DFT results

According to rMS-RPBEl, the neutral Cu interstitial in Na2MnSnSe4 (P-4, #81) (periodic cell with 32 atoms) (remark: doubtful) has a total magnetization of the cell of 0.333 Bohr magnetons and a largest on-site spin moment of 4.343 Bohr magnetons.